With DFT (r2SCAN), we obtain for C-doped Σ13 (510)[001] symmetric tilt grain boundary in bcc Mo (one segregated atom for every 0.76 nm² of boundary) (remark: only its sign was checked against measurements) a Rice-Wang strengthening energy per solute atom (positive = strengthening, negative = embrittling), solute in its most stable site on either fracture surface of -0.29 eV and a ΔW_sep (solute at its lowest-energy fracture-surface site) of -0.06 J m-2.